Calculated properties

We ran PBEsol on Se substituting for F in monoclinic Pb<sub>2</sub>SO<sub>4</sub>F<sub>2</sub> (C2/c, monoclinic) (substitution level 1/8) and found that its net magnetic moment of the simulation cell (spin only) is 1 μ_B.
When the neutral Sr self-interstitial in hexagonal SrAg<sub>3</sub>Ga<sub>2</sub> (P6/mmm, hexagonal) (36-atom simulation cell, with respect to the elemental phases) is calculated with PBEsol, the E<sub>f</sub> is 1.95 eV.
We ran HSE06 on a (111)-oriented film of Ir<sub>3</sub>Rh (approximately 9 Å thick, with Co on the outermost Rh sites) (remark: doubtful) and found that its vacuum work function is 5.44 eV.
When a neutral As antisite on the Sb site (next to 4 In) in monoclinic In<sub>5</sub>Al<sub>2</sub>As<sub>4</sub>Sb<sub>3</sub> (Cm, monoclinic) (28-atom simulation cell, with respect to the elemental phases) is calculated with LDA (remark: doubtful: it includes the strain energy of another functional's geometry), the E<sub>f</sub> is -0.15 eV.
We ran r2SCAN on a neutral Mo-on-Te antisite (3-fold site) in BaMo6Te8 (R-3) (30-atom cell, from the pure elements) and found that its E<sub>f</sub> is 3.79 eV.
We ran HSE06 on the (11-20) facet of rhombohedral Mg<sub>2</sub>Zn<sub>3</sub>STe<sub>4</sub> (R3m, rhombohedral) (thickness t = 4.3 Å) and found that its theoretical lowest direct band-gap energy E<sub>dir</sub> is 3.419 eV.
We ran r2SCAN on a neutral O interstitial in Ca2Mg3Zn (R-3m) (24-atom cell, from the pure elements) (remark: doubtful) and found that its E<sub>f</sub> is -4.92 eV.
We ran HSE06 on the (100) facet of tetragonal Ta<sub>4</sub>N<sub>5</sub> (I4/m, tetragonal) (thickness t = 3.4 Å) and found that its theoretical E<sub>gap</sub> is 0.00 eV.
When Ga substituting for Sn in monoclinic CaPb<sub>2</sub>SnTe<sub>4</sub> (P2/m, monoclinic) (substitution level 1/4) is calculated with r2SCAN, the a is 7.906 Å, the cell length b is 4.537 Å, the c-axis lattice parameter is 7.903 Å, the mean dopant-site bond length (CN = 6) is 3.136 Å and the relative change in mean atomic volume is -1.207 %.
When Zn substituting for Cd in MgCdSn2As4 (I-4) (1 in 8) is calculated with r2SCAN, the substitutional energy is -0.13 eV.
We ran r2SCAN on IrBiS (P213) and found that its cell volume per atom is 19.7 Å^3/atom.
When K2IrCl2Br4 (C2/m) is calculated with PBEsol, the electronic DOS in a window of about ±0.2 eV centered on the Fermi energy is 0.736 states/eV per atom, the degree of spin polarisation around E<sub>F</sub> is -43.91 % and the largest on-site spin moment is 0.469 μ_B.
When the (110) facet of tetragonal Y<sub>5</sub>PtAu<sub>4</sub> (P4/mmm, tetragonal) (thickness t = 10.0 Å) is calculated with r2SCAN, the vacuum work function is 3.30 eV.
When InAlS2 (I4/mcm) is calculated with r2SCAN, the electronic DOS in a window of about ±0.2 eV centered on the Fermi energy is 0.036 states/eV per atom.
We ran HSE06 on vanadium substituting for Ti (site 3 of 3) in monoclinic Ti<sub>3</sub>SiO<sub>8</sub> (Pm, monoclinic) (substitution level 1/6) and found that its theoretical largest E<sub>g</sub> near the Fermi energy is 2.969 eV, its theoretical E<sub>LUMO</sub> − E<sub>HOMO</sub> is 2.969 eV, its net magnetic moment of the simulation cell (spin only) is 1 μ_B and its largest on-site spin moment is 0.784 μ_B.
We ran r2SCAN on a neutral In vacancy in monoclinic Ba<sub>2</sub>InTe<sub>4</sub> (P2<sub>1</sub>/m, monoclinic) (28-atom supercell) and found that its average outward movement of the atoms coordinating the defect site is 0.097 Å and its largest host-atom relaxation distance is 0.433 Å.
We ran r2SCAN+D3(BJ) on a sheet of Ti2SiAsTe2 (P-4m2) (2 layers) and found that its electronic DOS in a window of about ±0.2 eV centered on the Fermi energy is 0.325 states/eV per atom.
We ran r2SCAN+rVV10 on a neutral O interstitial in RbK4CuSb2 (R-3m) (32-atom cell, from the pure elements) and found that its E<sub>f</sub> is -2.41 eV.
We ran optB86b-vdW on P substituting for S (site 2 of 5) in a sheet of ZrSn<sub>4</sub>S<sub>10</sub> (substitution level 1/20) (remark: doubtful) and found that its ionization energy is 6.39 eV.
When Cd substituting for In (next to 4 As) in orthorhombic In<sub>3</sub>Ga<sub>2</sub>As<sub>2</sub>Sb<sub>3</sub> (F222, orthorhombic) (substitution level 1/9) is calculated with r2SCAN+D4, the substitutional energy is 0.77 eV.
As measured, undoped Pb3O4 (P42/mbc) has a band gap of 2.1 eV (diffuse reflectance spectroscopy). When Se substituting for O (site 1 of 2) in tetragonal Pb<sub>3</sub>O<sub>4</sub> (P4<sub>2</sub>/mbc, tetragonal) (substitution level 1/16) is calculated with rVV10, the theoretical largest E<sub>g</sub> near the Fermi energy is 1.160 eV and the theoretical E<sub>LUMO</sub> − E<sub>HOMO</sub> is 1.160 eV.
We ran PBEsol on the (11-20) surface of InGa3BP5 (R3m) (7.6 Å film) and found that its ionization energy is 5.28 eV.
When hexagonal VNbCSn (P-6m2, hexagonal) is calculated with r2SCAN+rVV10, the electronic DOS in a window of about ±0.4 eV centered on the Fermi energy is 0.628 states/eV per atom.
When the (001) facet of orthorhombic YNiGeSi (Cmcm, orthorhombic) (thickness t = 6.0 Å) is calculated with PET-OMat-S (machine-learned potential), the surface energy is 1.23 J/m2.